Calculated properties

Crystal, Symmetry, Case, Theory, Remark, Result
cubic antiperovskite Mg3SbN, -, -, DFT-HSE06, -, net magnetization 0.00 Bohr magnetons per atom
Ta2Nb2Ru, I4/mmm, -, DFT-r2SCAN, -, bulk modulus 219 GPa
Zr6RuO(110) surface, P-1, -, DFT-r2SCAN, -, E_vac − EF 3.17 eV
La4TeS3, P63/mmc, -, r²SCAN+rVV10, -, net magnetization 0.00 Bohr magnetons per atom
HfTa2N, P4/nmm, neutral N vacancy (VN), DFT-r2SCAN, -, net moment change per monovacancy (ΔM_vac) 0.00 μ_B
LaSc3Se6(20-1) surface, P21/m, -, r²SCAN+rVV10, -, E_surf 0.69 J/m2
Cu2Al2TeSe3, C2, -, "HSE06 with spin-orbit coupling where it matters, at 300 K", -, hole density-of-states effective mass (HSE06) 0.67 m_e
InAl3Te4, P63mc, -, DFT-HSE06, -, computed VBM–CBM gap 1.39 eV
BaGa2GeS6, P1, -, an optimally tuned hybrid (PBE-based), -, tuned percentage of short-range HF exchange 29.7 %; quadratic spread of the Wannier function used to tune the functional 2.37 Å²
ZrAu2, I4/mmm, -, r²SCAN+rVV10, -, computed VBM–CBM gap 0.00 eV
(H3O)4HfNbF12, P-1, -, r²SCAN+rVV10, -, modulus of rigidity (G) 10 GPa; Young's modulus 25 GPa
Ho2CuS, Cmcm, -, DFT-r2SCAN, -, bulk modulus 90 GPa
Er2PdSi3, P6/mmm, -, DFT-r2SCAN, -, ΔHf -0.95 eV atom⁻¹
CuGa11Se30, P1, -, r²SCAN+rVV10, -, ΔHf -0.42 eV atom⁻¹
MnFePd6(112) surface, P4/mmm, -, DFT-r2SCAN, -, E_vac − EF 4.79 eV
Ca24RhRu5O36, P-3, -, DFT-r2SCAN, the magnetic order is undecided, maximum local magnetic moment 1.24 μ_B; saturation magnetic polarisation Js 0.03 T; energy by which FM order is favored over the best competing order -6 meV per magnetic atom